First-principles data

Compound; Space group; System; Functional; Remark; Conduction-band effective mass [m₀]; expt.
C1 O6 Si2; C2, No. 5; -1% [010] uniaxial strain; PBE; -; 0.53; -
Ge1 O4 Zr1; Pmn21, No. 31; -; PBEsol; -; 0.39; -
C1 Si1; P-6m2, No. 187; +2% [1-100] uniaxial strain; LDA; -; 0.34; unstrained C1 Si1 (phase not stated): electron mass 0.6 m_e (mean value)
InAgTi2O6; I-42m; -; MS2; -; 0.37; -
La1 Lu1 O6 Y2; Pm, No. 6; -3% [010] uniaxial strain; r2SCAN; doubtful; 1.01; -
Br3 Cs1 Pb1; Pm-3m, No. 221; cell parameters taken from CsHgBr3; PBEsol; -; 0.09; -
Ge1 Hf1 N8 Si4; I-4, No. 82; +1% [001] uniaxial strain; PBEsol; -; 0.51; -
Cs1 Sb2 Se4; P-1, No. 2; under biaxial strain of +1% in the (001) plane; r2SCAN; -; 0.58; -